Computed values

* PtCo2PdNi4 (P-4m2): EAM (force field) cell volume per atom 11.8 Å3/atom
* Sr3SnTe4 (Pmm2): PET-OMat-S (machine-learned potential) (remark: without LO-TO splitting) highest Γ-point phonon frequency 127 1/cm